First-principles data

At the AM05 level, α-Fe shows a bulk modulus of 228 GPa. Experimentally, it has a bulk modulus of 172 GPa (α, 293 K).